crystal, symmetry, functional, share of the lattice thermal conductivity that is tunnelling between modes at 300 K by the Boltzmann equation in r2SCAN [%], ratio of the best direction's lattice thermal conductivity to the worst's at 300 K by the Boltzmann equation in r2SCAN, lattice thermal conductivity in its worst direction at 300 K by the Boltzmann equation in r2SCAN [W/(m K)], "mean width of the phonons, as a share of their frequency, in r2SCAN at 300 K [%]", mean lattice thermal conductivity at 300 K by the Boltzmann equation in r2SCAN [W/(m K)]
orthorhombic copper zinc silicon sulfide, No. 31, Boltzmann equation in r²SCAN, 2.09, 1.32, 6.52, 2.3, 7.57